Computed values

| Formula | Symmetry | Theory | Remark | Result |
|---|---|---|---|---|
| TlInCl4 | P2/c | HSEsol | - | volume per atom 30.6 Å^3/atom |
| CuMn4Cr3F20 | P-1 | r2SCAN+U | the magnetic order is undecided | net spin moment 0.96 Bohr magnetons per atom |
| CsRb2LuTa2O8 | P-3m1 | mBJ | - | calculated E_g^dir − E_g (mBJ) 0.00 eV |
| Sc3Zr3FeSb2 | P-62m | GGA-PBEsol | - | volume per atom 20.9 Å^3/atom |